[HSE06-D3//r2SCAN+rVV10] hexafluorobutadiene adsorbed on Si(100)-(2×1), with one Cl on each dimer atom, coverage 0.85 per nm², intact (remark: not checked against measurements): ΔE_ads (negative means binding) = -0.27 eV
[r2SCAN+rVV10//rev-vdW-DF2] BH2N(CH3)2_ads on molybdenum (321) (remark: the same calculation in rev-vdW-DF2 missed its lab check): binding energy to the surface (negative if bound) = -2.66 eV, formation energy referenced to gas-phase BH3, NH3, CH4 and H2 = -2.18 eV
[RPA@PBEsol//r2SCAN+rVV10] atomic N adsorbed on bare cubic TaN(100), distorted, coverage 0.65 per nm² (remark: not checked against measurements; the thin slab distorts; the surface is metastable, as it has a lower form; a bond of the surface opens): ΔE_ads (negative means binding) = -4.62 eV
[r2SCAN+rVV10] C2H4 adsorbed on amorphous SiO2 with 4.1 Si-CH3 per nm², coverage 0.69 per nm², intact (remark: not checked against measurements; one small patch, and a learned potential made the glass; at best metastable, as a reacted form is lower in r2SCAN+rVV10): ΔE_ads (negative means binding) = -0.32 eV
[rev-vdW-DF2] BMe3 adsorbed on Ir(111), with a quarter layer of O in fcc hollows (2×2), coverage 0.98 per nm², intact (remark: not checked against measurements): ΔE_ads (negative means binding) = -0.54 eV
[rev-vdW-DF2//r2SCAN+rVV10] 1,3-dimethylimidazol-2-ylidene adsorbed on β-Si3N4(0001) with 6.0 F and 6.0 NH per nm², molecular adsorbate, areal density 0.67 nm⁻² (remark: not checked against measurements): ΔE_ads (negative means binding) = -0.54 eV
[ωB97M-V//r2SCAN+rVV10] SiH(NMe2)3 adsorbed on bare Cu2O(111), molecular adsorbate, areal density 0.81 nm⁻² (remark: not checked against measurements; at best metastable, as a reacted form is lower in r2SCAN+rVV10): ΔE_ads (negative means binding) = -1.84 eV
[ωB97M-V//r2SCAN+rVV10] thiophene adsorbed on bare α-Al2O3(0001), molecular adsorbate, areal density 0.73 nm⁻² (remark: not checked against measurements): ΔE_ads (negative means binding) = -1.11 eV
[RPBE-D3//r2SCAN+rVV10] H2O adsorbed on fluorinated monoclinic ZrO2(001) with 7.5 bridging F per nm², molecular adsorbate, areal density 0.93 nm⁻² (remark: not checked against measurements): ΔE_ads (negative means binding) = -0.94 eV
[RPA@PBEsol//r2SCAN+rVV10] HF adsorbed on bare Ge(100), with buckled dimers (p(2×2)), coverage 0.78 per nm², intact (remark: not checked against measurements): ΔE_ads (negative means binding) = -0.14 eV
[vdW-DF2] WCl5 adsorbed on bare W(110), coverage 0.88 per nm², intact (remark: the same calculation in r2SCAN+rVV10 missed its lab check; at best metastable, as a reacted form is lower in r2SCAN+rVV10): ΔE_ads (negative means binding) = -3.69 eV
[optB88-vdW//rev-vdW-DF2] Al(CH3)3 on Al-terminated γ-TiAl(110) (remark: the same calculation in rev-vdW-DF2 missed its lab check; some starts fell apart, so it may be short-lived): binding energy to the surface (negative if bound) = -0.94 eV, formation energy (reference species: Al(s), CH4(g), H2(g)) = 0.88 eV
[rev-vdW-DF2//r2SCAN+rVV10] nitrogen adatom on the clean GaAs (110) surface, areal density of adsorbates: 0.74 nm⁻² (remark: the same calculation in r2SCAN+rVV10 missed its lab check; a bond of the surface opens): ΔE_ads (negative means binding) = -3.58 eV, Ead referenced to 0.5 N2 = 1.58 eV
[RPA@PBEsol//r2SCAN+rVV10] HCl on aminated m-HfO2(001) (3.8 bridging NH2 and 3.8 bridging OH per nm²), molecular adsorbate, areal density 0.95 nm⁻² (remark: not checked against measurements; the surface is metastable, as it has a lower form; at best metastable, as a reacted form is lower in r2SCAN+rVV10): ΔE_ads (negative means binding) = -0.17 eV
[HSE06-D3//r2SCAN+rVV10] Zr(NMe2)4 adsorbed on hydroxylated bixbyite Y2O3(111), with 3.1 bridging OH per nm², molecular adsorbate, areal density 0.52 nm⁻² (remark: not checked against measurements): ΔE_ads (negative means binding) = -2.67 eV
[optB88-vdW//rev-vdW-DF2] NHNH adsorbed on N/Ti-terminated TiN(100) (remark: the same calculation in rev-vdW-DF2 missed its lab check): binding energy to the surface (negative if bound) = -2.12 eV, E_form using NH3 gas and H2 gas as references = 1.06 eV
[rev-vdW-DF2] atomic F adsorbed on bare Pd(111), coverage 0.95 per nm² (remark: the same calculation in r2SCAN+rVV10 missed its lab check): ΔE_ads (negative means binding) = -3.37 eV, Ead referenced to 0.5 F2 = -2.18 eV
[RPBE//rev-vdW-DF2] CH3Br/Mo3Si(110) (Si-terminated) (remark: the same calculation in rev-vdW-DF2 missed its lab check): binding energy to the surface (negative if bound) = -0.01 eV, reaction energy to form it from the gases CH4, HBr and H2 = 0.83 eV
[r2SCAN+rVV10] (2,4-dimethylpentadienyl)(ethylcyclopentadienyl)ruthenium adsorbed on Si0.5Ge0.5(100)-(2×1), with one H on each dimer atom, coverage 0.82 per nm², intact (remark: not checked against measurements; one random arrangement of the alloy): ΔE_ads (negative means binding) = -0.61 eV
[vdW-DF2] Sn(tBu)(NMe2)3 adsorbed on bare Cu(111), molecular adsorbate, areal density 0.67 nm⁻² (remark: the same calculation in r2SCAN+rVV10 missed its lab check; partly dissociated, with a bond stretched by over 18%; at best metastable, as a reacted form is lower in r2SCAN+rVV10): ΔE_ads (negative means binding) = -0.98 eV
[r2SCAN+rVV10//rev-vdW-DF2] Ni(Me-amd)2 adsorbed on Al/Ni-terminated NiAl(110), Me-amd: N,N'-dimethylacetamidinate (remark: the same calculation in rev-vdW-DF2 missed its lab check): binding energy to the surface (negative if bound) = -3.45 eV, energy of formation from Ni(s), CH4(g), NH3(g) and H2(g) = 8.24 eV
[RPBE-D3//r2SCAN+rVV10] dicobalt hexacarbonyl tert-butylacetylene adsorbed on a free monolayer of MoS2, molecular adsorbate, areal density 0.72 nm⁻² (remark: not checked against measurements): ΔE_ads (negative means binding) = -0.83 eV
[r2SCAN+rVV10] SiMe3(OH) adsorbed on bare Ru(0001), molecular adsorbate, areal density 0.99 nm⁻² (remark: this method missed its lab check): ΔE_ads (negative means binding) = -1.10 eV
[ωB97M-V//r2SCAN+rVV10] O2 adsorbed on hydroxylated bixbyite In2O3(111), with 3.4 bridging OH per nm², coverage 0.56 per nm², intact (remark: not checked against measurements): ΔE_ads (negative means binding) = -0.20 eV